In-Ga-Zn oxide (amorphous, 2:1:2 metal atomic ratio), sample 7, generated by quenching, no defect introduced by r²SCAN ΔSCF (remark: such values missed their lab check; a learned potential made the glass) → change in the mean binding-energy difference O 1s less In 3d (relative to crystalline In2O3) 0.15 eV, change in the mean binding-energy difference O 1s less Ga 2p (relative to crystalline β-Ga2O3) -0.39 eV, change in the mean binding-energy difference O 1s less Zn 2p (relative to crystalline ZnO) -0.40 eV
amorphous In-Zn-O with In:Zn = 1:1, sample 5, generated by quenching, no defect introduced by r²SCAN ΔSCF (remark: such values missed their lab check; a learned potential made the glass) → change in the mean binding-energy difference O 1s less In 3d (relative to crystalline In2O3) -0.02 eV, change in the mean binding-energy difference O 1s less Zn 2p (relative to crystalline ZnO) -0.55 eV